## diamond cubic Si [Fd-3m], Al on Si's site next to Al on Si's site, charge 0
r2SCAN results
remark: such values missed their lab check; one k-point can split like atoms by about 0.3 eV; the frozen core may make Si's shifts 10 to 20% too large
initial-state Si 2p binding-energy shift from the perfect crystal (mean over 6 atoms 3.0 Å from the defect's centre): -0.36 eV
initial-state Si 2p binding-energy shift from the perfect crystal (mean over 2 atoms 4.1 Å from the defect's centre): -0.07 eV
initial-state Si 2p binding-energy shift from the perfect crystal (mean over 4 atoms 4.8 Å from the defect's centre): 0.11 eV
initial-state Si 2p binding-energy shift from the perfect crystal (mean over 2 atoms 4.9 Å from the defect's centre): 0.06 eV

## alpha-quartz SiO2 [P3221], S on O's site next to interstitial Cu, charge +1
r2SCAN results
remark: such values missed their lab check; the frozen core may make Si's shifts 10 to 20% too large
initial-state Si 2p binding-energy shift from the perfect crystal (one atom 2.2 Å from the defect's centre): 1.31 eV
initial-state Si 2p binding-energy shift from the perfect crystal (one atom 2.3 Å from the defect's centre): 1.01 eV
initial-state Si 2p binding-energy shift from the perfect crystal (one atom 3.5 Å from the defect's centre): 1.23 eV
initial-state Si 2p binding-energy shift from the perfect crystal (one atom 4.0 Å from the defect's centre): 1.09 eV